Sb2SSeI2 [P2_1/m], neutral selenium vacancy defect (VSe), 24-atom cell, chemical potentials of the pure elements; r2SCAN+D3(BJ)+SOC (remark: doubtful: it includes the strain energy of another functional's geometry); defect formation enthalpy ΔHf 1.4 eV
TlYS2 [R-3m], neutral sulfur vacancy defect (VS), 28-atom cell, chemical potentials of the pure elements; GGA-PBEsol; defect formation enthalpy ΔHf 3.8 eV